crystal & space group & case & method & remark & formation energy [eV per atom] & experiment \\
\hline
tetragonal Mg2CdZnO4 & P4mm, No. 99 & - & PBEsol & - & -1.92 & - \\
Fe2P-type Pd2Si & - & - & r2SCAN & doubtful: it includes the strain energy of another functional's geometry & -0.68 & formation enthalpy -240.2 kJ/mol, or -0.8297 eV/atom \\
trigonal CdZn2SeTe2 & P3m1, No. 156 & - & PBE+D3 & doubtful: it includes the strain energy of another functional's geometry & -0.45 & - \\
In3PbAl8 & P-3m1 & - & LDA & - & 0.17 & - \\
trigonal AlB2P2As & P3m1, No. 156 & - & SevenNet-l3i5 (machine-learned potential) & doubtful: it relaxed to a cell whose proportions differ from the given one's by over 8% & -0.25 & - \\
rhombohedral GaAlSe3 & R32, No. 155 & - & MACE-MPA-0 (machine-learned potential) & - & -0.57 & - \\
cubic PdCo2S4 & Fd-3m, No. 227 & - & PBEsol & - & -0.53 & - \\
triclinic Ta3Nb3P2N4 & P1, No. 1 & - & PBEsol & doubtful: it includes the strain energy of another functional's geometry & -0.92 & - \\
orthorhombic NiAsP & Pca21, No. 29 & - & LDA & doubtful: it includes the strain energy of another functional's geometry & -0.35 & - \\
orthorhombic ordered Ga0.5Al0.5As & Pmn21, No. 31 & - & PBEsol+D3(BJ) & - & -0.31 & - \\
cubic La3GaBr3 & Pm-3m, No. 221 & - & PET-OMAD-S (machine-learned potential) & - & -1.47 & - \\
GeSiC & C2/m & - & LDA & doubtful: it includes the strain energy of another functional's geometry & 0.38 & - \\
orthorhombic ordered In0.5Ga0.5Te & I222, No. 23 & - & LDA & - & -0.23 & - \\
rhombohedral Ti2CN & R-3m, No. 166 & - & PBEsol & - & -1.46 & - \\
monoclinic ZrSnS2Se2 & P2/m, No. 10 & two-dimensional structure, 1-layer-thick film & PBE+D3(BJ) & - & -0.83 & - \\
tetragonal NiIn2 & I4/mcm, No. 140 & - & SevenNet-l3i5 (machine-learned potential) & - & -0.16 & - \\